Within DFT (PBEsol), sodium tin trifluoride (NaSnF3) (R3c) is found to have a formation energy per atom of -2.44 eV/atom.
Within r2SCAN meta-GGA, KSrBiO3 (P-3) is found to have a formation energy per atom of -2.00 eV/atom.
Within r2SCAN meta-GGA, Cs3RbO2 (R-3m) is found to have a formation energy per atom of -1.09 eV/atom.
Within r2SCAN meta-GGA, forsterite (Mg2SiO4) (Pnma) is found to have a formation energy per atom of -3.09 eV/atom. Measurements on it find a formation enthalpy of -2173 kJ/mol (forsterite, 298.15 K).
intermetallic Mn2RhPd (Fm-3m) was studied in r2SCAN meta-GGA, where its formation energy per atom equals -0.46 eV/atom.
Within r2SCAN meta-GGA, GeIBr (Pnma) is found to have a formation energy per atom of -0.42 eV/atom.
Within r²SCAN+rVV10, MgBe2Ta2N4 (R-3m) is found to have a formation energy per atom of -1.24 eV/atom.
Within r2SCAN meta-GGA, NbP3O10 (P1) is found to have a formation energy per atom of -2.34 eV/atom.
Within r2SCAN meta-GGA, intermetallic Au4Hg3 (R-3m) is found to have a formation energy per atom of 0.03 eV/atom.
Within r2SCAN meta-GGA, Be2BrF3 (P21) is found to have a formation energy per atom of -2.90 eV/atom.
Within r²SCAN+rVV10, the barium gold fluoride Ba3Au2F4 (Cmmm) is found to have a formation energy per atom of -3.02 eV/atom.
cadmium hydroxide bromide (Cd(OH)Br) (P3m1) was studied in r²SCAN+rVV10, where its formation energy per atom equals -1.15 eV/atom.